Q: What does r²SCAN+rVV10 give for GaN(0001) with every outermost Ga singly capped (OH:H2O = 3:1), following OH → F ligand exchange at 8.6 nm⁻² (1.05 nm² supercell) (remark: the polar slab has an unscreened field; the starting surface has a lower form)?
A: The shift of the vacuum level from the unmodified surface, relative to the potential deep in the slab is 1.73 eV.

Q: What does HSE06//r²SCAN+rVV10 give for the reaction HCl(g) → HCl(surface, split or whole) on HCl-treated amorphous HfO2 (bare before treatment, 7.5 HCl/nm² adsorbed) (1.20 nm² supercell) (remark: not checked against measurements; a rebuilt layer, which a real surface needn't reach; one patch of a glass that a learned potential made)?
A: The ΔE_r averaged over coverage from 0 to this value is -1.09 eV and the coverage-averaged reaction energy, 5.0 nm⁻² → this coverage is -0.46 eV.

Q: What does rev-vdW-DF2 give for a 5-layer stack of WSe2 in AbA CaC AbA BaB AbA stacking (stacking listed bottom to top, anions in uppercase) (remark: not checked against measurements)?
A: The VBM relative to the vacuum level above is -5.102 eV and the energy of the conduction band bottom with the top-side vacuum level set to zero is -4.058 eV.

Task: estimate the ωB97M(2)//PBE0-D3(BJ) result for the gas-phase reaction V(NHMe)4 → V(NHMe)3 + NHMe (remark: not checked against measurements).
Answer: bond dissociation energy at 298 K (as an enthalpy) 328.9 kJ/mol

Q: What does transition-state theory on optB88-vdW//r²SCAN+rVV10 give for bis(ethylbenzene)molybdenum adsorbed on a full inhibitor layer of butylphosphonic acid (bound by BuPO3H2 → PC4H10O3* + ½ H2; 5.9 per nm²), less one molecule per cell, on clean (110) facet of Mo (surface cell area 1.54 nm²) (remark: not checked against measurements; the reference layer relaxed to a lower form; with estimated vibrations)?
A: The lg(k_des/s⁻¹), molecular desorption, T = 150 °C is 10.7 and the lg(k_des/s⁻¹), molecular desorption, T = 250 °C is 12.2.

Q: What does HSE06 ΔSCF on HSE06+D3(BJ) geometries give for an O atom (bonded to 3 Al at 1.84 to 1.88 Å; 6.1 Å into the amorphous Al2O3 from the interface) in a stack of amorphous Al2O3 layer on the SnO(001) substrate (remark: atoms' shifts narrowly missed their lab check; one small model of the interface; includes this model's interface dipole)?
A: The core-level shift (CLS) of O 1s from its mean binding energy at interior sites of the SnO is 1.06 eV.

Task: estimate the r²SCAN-D4//PBE0-D3(BJ) result for the gas-phase reaction MoHCl4 → MoCl3 + HCl (remark: not checked against measurements; the products need a change of spin).
Answer: single-step enthalpy barrier at 298 K 117.8 kJ/mol

Q: What does LAK on r²SCAN geometries give for an O atom (bonded to 1 In, 1 Ga and 1 Zn; 3.43 Å from the defect) at interstitial H (charge -1; as a hydroxyl; nearest metals Zn at 2.1 Å, Ga at 2.3 Å, Ga at 2.5 Å, In at 2.9 Å and In at 3.2 Å) in amorphous InGaZnO4 (cooled at 270 K/ps) (remark: such values missed their lab check; a learned potential made the glass; metals trap two of the electrons, and in HSE06 such forms are almost never as stable as charge +1; includes a lasting rearrangement of the glass)?
A: The ¹⁷O quadrupole coupling constant (C_Q) is 5.88 MHz.

Q: What does r2SCAN give for an O vacancy near the interface of amorphous SiO2 on amorphous InGaZnO4 (model 2) (5.5 Å into the amorphous InGaZnO4 from interface 2, at a site bonded to 3 Ga + 1 In, Fermi level at the VBM of amorphous InGaZnO4, against O2 molecules) (remark: one site in one model; not converged with the cell's size; not checked against measurements)?
A: The E_form(q = +1) is 2.16 eV and the E_form(q = 0) is 4.19 eV.

Q: What does LC-ωPBE-D3(BJ)/SMD//B3LYP-D4 give for the aqueous cleavage of the In-N bond of In(OH)F(H2O)-NHIn(OH)2(H2O) (a cluster model of InN) by OH⁻ (3 further explicit waters, etchant at 1 mol/L, hydrolysis) (remark: this method missed its lab check; the change with temperature is unreliable; the metal has fewer neighbors than in many solids, so may react far more easily than its film; the metal may hold too few waters; ωB97M-V's barriers on metals are below measured ones; forms with a further bridge, which can be much lower, were left out)?
A: The log10 k (Eyring, per bond, k in s⁻¹, 80 °C, 1 M etchant) is 3.5.

Task: estimate the harmonic transition-state theory on RPBE//rev-vdW-DF2 result for *CH2CHC → *CHCHC + *H on Al3Ta(110) (Al-terminated).
Answer: decadic logarithm of the forward rate coefficient in s⁻¹ at 200 °C 1.9, decadic logarithm of the forward rate coefficient in s⁻¹ at 300 °C 3.8, decadic logarithm of the forward rate coefficient in s⁻¹ at 400 °C 5.2 and 300 °C reverse rate constant per site at unit coverages, log10(k/s⁻¹) 5.4

Q: What does LDA give for perovskite BaTiO3 with 1 Y for Ti and 1 F for O in 8 formula units (lowest arrangement found, stress-free, space group P1, pseudocubic axes a ≤ b ≤ c) (remark: the same calculation in r2SCAN+rVV10 missed its lab check; the cell is polar, so this may be a frozen ferroelectric's response)?
A: The polar soft-mode frequency ω_SM along a is 148 cm⁻¹, the frequency of the soft mode polarized along b is 155 cm⁻¹, the c-axis soft-mode frequency is 146 cm⁻¹, the fractional soft-mode contribution to ε_ion along a is 0.22, the ratio of the soft-mode dielectric strength to the ionic permittivity along b is 0.18 and the soft-mode fraction of the ionic dielectric constant along c is 0.18.

Task: estimate the ωB97X-D3(BJ) result for gaseous NbCl5(OH2)⁻ (doublet, anion of: aquapentachloroniobium).
Answer: ZPE correction 0.857 eV

Q: What does harmonic transition-state theory on RPBE//rev-vdW-DF2 give for the step c-[CH2CH2CH2CHCHCH](ad) → chd(ad) + H(ad) on the (10-11) facet of Ru (chd: 1,3-cyclohexadiene)?
A: The decadic logarithm of the forward rate coefficient in s⁻¹ at 200 °C is 13.0, the decadic logarithm of the forward rate coefficient in s⁻¹ at 300 °C is 13.0, the decadic logarithm of the forward rate coefficient in s⁻¹ at 400 °C is 13.0 and the 300 °C reverse rate constant per site at unit coverages, log10(k/s⁻¹) is 9.5.

Task: estimate the r2SCAN result for the Au_Ga defect in zincblende GaAs (in the q = -2 charge state).
Answer: off-center displacement of Au 0.01 angstrom

Q: What does r2SCAN give for the Si_i defect in monoclinic YAl3N4 [Cm] (ordered alloy) (remark: the guest may have taken a host atom's site; this charge state isn't settled)?
A: The nearest-neighbour distance d_NN of Si (neighbour: N), charge +4 is 1.70 angstrom and the nearest-neighbour distance d_NN of Si (neighbour: N), charge +3 is 1.69 angstrom.

Task: estimate the rev-vdW-DF2 result for B at a subsurface interstitial site of the Ni/Si-terminated NiSi(111) surface (axes b < a < c, 1.3 B atoms/nm², most stable site 2.15 to 4.3 Å deep).
Answer: smallest of the three boron vibration frequencies in the rigid-lattice approximation 359 cm⁻¹, middle of three vibrational eigenfrequencies with only the B atom free to move 470 cm⁻¹ and highest of three vibrational eigenfrequencies with only the B atom free to move 513 cm⁻¹

Q: What does r²SCAN+rVV10 give for the Mo(110)/w-Al0.67Sc0.33N(0001)/Mo(110) capacitor in short circuit (8 cation planes thick, ordered alloy with zigzag chains of the rarer cation, bcc Mo strained to fit the film, abrupt single-domain model, planes counted from the interface that the polarization points away from) (remark: not checked against measurements)?
A: The out-of-plane polar cation–anion displacement δ_z in cation plane 7 is 0.52 angstrom and the out-of-plane polar cation–anion displacement δ_z in cation plane 8 is 0.55 angstrom.

Task: estimate the LAK on r²SCAN geometries result for a Zn atom (bonded to 3 O; 3.86 Å from the defect) at an O vacancy holding one H (charge -1; as H on metal; the missing O was bonded to 4 Zn; nearest metals Zn at 1.7 Å, Zn at 2.1 Å, Zn at 2.2 Å, Zn at 2.7 Å and Ga at 3.1 Å) in amorphous Ga-Zn oxide (Ga:Zn = 1:5) (remark: such values missed their lab check; a learned potential made the glass; it may ionize in a larger cell; metals trap two of the electrons, and in HSE06 such forms are almost never as stable as charge +1).
Answer: ⁶⁷Zn NQCC (C_Q) 45.7 MHz

Q: What does harmonic transition-state theory on rev-vdW-DF2 give for the reaction CH3N(C)CH2C(CH2)O* + O* → CH3N(C)CH2C(CH)O* + OH* on Ni(111) (remark: this method missed its lab check on barriers)?
A: The lg(k_f/s⁻¹) at 200 °C, site-normalised, unit coverages is 1.6, the lg(k_f/s⁻¹) at 300 °C, site-normalised, unit coverages is 3.6, the lg(k_f/s⁻¹) at 400 °C, site-normalised, unit coverages is 5.0 and the 300 °C reverse rate constant per site at unit coverages, log10(k/s⁻¹) is 5.5.

Q: What does ωB97M-V//ωB97X-D3(BJ) give for the gas-phase ion-pair formation e⁻ + BH(NH2) → B(NH2)⁺ + H⁻ + e⁻ (remark: not checked against measurements)?
A: The E_th (thermochemical, 0 K) is 11.12 eV.

Task: estimate the r²SCAN with HSE06 band edges result for the Ga_Bi defect in ferroelectric SrBi2Ta2O9 (remark: a lower state may be missing; such peaks were too low in GaN).
Answer: peak emission energy E_em for hole capture at charge -2 (if radiative) 1.55 eV

Task: estimate the RPBE on rescaled r²SCAN geometries result for an isolated [110] wire in vacuum, 0.45 nm in diameter, of cubic Ir [Fm-3m] (3 atoms per unit cell, T = 300 K, transport along the wire axis) (remark: not checked against measurements; the relaxation wasn't fully converged; functionals differ widely on its moments).
Answer: conductance in the ballistic limit 4.34 G₀, area-normalized ballistic conductance 2.10 ×10¹⁵ S/m², ballistic conductance per area normalized to the bulk value 1.05, CRTA conductivity divided by the bulk value at identical τ 0.513 and ratio of majority-spin to total ballistic conductance 72 %

Q: What does PBEsol give for Mg/Ge co-substituted wurtzite AlN with cation-site fractions of 12.5% Mg and 12.5% Ge (zero pressure, one Al36Mg6Ge6N48 SQS, single-domain state) (remark: the same calculation in r2SCAN+rVV10 missed its lab check)?
A: The piezoelectric charge constant d33 is 6.2 pm/V, the piezoelectric charge constant d31 is -2.6 pm/V, the piezoelectric charge constant d15 is -3.5 pm/V and the thin-film piezoelectric coefficient d33,f along c, substrate-clamped is 4.56 pm/V.